amorphous Si3N4 with 4.3 NH2 and 4.3 NH per nm², reaction AsH3 → AsH2* + H* (with the H going to the surface's N, opening one of the surface's Si-N bonds), 1.16 nm² cell
functional: r²SCAN+rVV10
remark: its edge-sharing tetrahedra may be unusually reactive; one patch of a glass that a learned potential made; the slab has a lower form
d_H-N (new bond, product state): 1.01 Å
d_As-Si (new bond, product state): 2.37 Å

bare TiN(100), reaction PhCOOH → C7H5O2* + H* (by O-H scission, with the H going to the surface's N; PhCOOH = benzoic acid), 1.16 nm² cell
functional: r²SCAN+rVV10
d_H-N (new bond, product state): 1.03 Å